Simulation summary

Calculations on the cleavage of the Ge–Si bond by HF in water for the GeH(SiH3)F-SiH3 cluster model of SiGe (1 M etchant, 3 more waters treated explicitly, associative channel) with LC-ωPBE-D3(BJ)/SMD//B3LYP-D4 (remark: this method missed its lab check; the change with temperature is unreliable; ωB97M-V's barriers for Ge and SiGe are far above those from measured etch rates) yield a log10 of the Eyring rate constant per bond (s⁻¹) at 80 °C and 1 M etchant of -12.9.